According to DFT (r2SCAN), Ta on an Al site at the Σ9 (221)[1-10] symmetric tilt grain boundary of CsCl-structured NiAl (solute on the Al site 0.2 Å away from the interface plane, boundary area of 0.74 nm² per solute atom) (remark: not checked against measurements) has a segregation energy E_seg (zero: solute substituting in bulk NiAl, negative: bound) of -0.16 eV.